Calculated properties

r2SCAN+rVV10 run on polar o-phase (Pca21) HfO₂ (010) film with 6 layers of metal ions and vacuum on both sides, polar axis c, 2×1 cell, bare, doped with 1 Si for Hf per 53 Å² cell, dopants in the second cation layer at the face with the higher vacuum level before doping (remark: this method missed its lab check) finished: segregation energy from the film's middle (negative if favorable) = -0.437 eV per Si
ωB97M-V/SMD//B3LYP-D4 run on the aqueous reaction HBr + Al(OH)2(NH2)(H2O) → NH3 + AlBr(OH)2(H2O), undissociated molecules at 1 mol/L in pure water, no explicit solvent (remark: checked against only a few measurements) finished: Gibbs energy of reaction at 25 °C = -11.6 kJ/mol, electronic energy of reaction = -14.5 kJ/mol
DFT-PBEsol run on wurtzite Zn0.67Mg0.33O with Na on 8.33% of the cation sites and compensating vacancies on 4.17% of the O sites, stress-free, one quasi-random Zn28Mg16Na4O46 cell (remark: not checked against measurements) finished: static permittivity perpendicular to c (at fixed strain) = 8.01, static permittivity along c (at fixed strain) = 9.00
r2SCAN-D4//ωB97X-D3(BJ) run on gaseous Ru(NH2)(hfac)(CO)2, name: amidodicarbonyl(hexafluoroacetylacetonato)ruthenium (remark: not checked against measurements) finished: vertical ionization energy = 8.39 eV, adiabatic ionization energy = 7.94 eV, vertical electron affinity = 1.53 eV, adiabatic electron affinity = 2.04 eV, anion vertical detachment energy = 3.20 eV